DFT results

| formula | space group | system | method | calculated direct gap E_g^dir [eV] |
|---|---|---|---|---|
| K2CuGa3Se6 | C2/c | on the r2SCAN+rVV10 structure | HISS | 2.85 |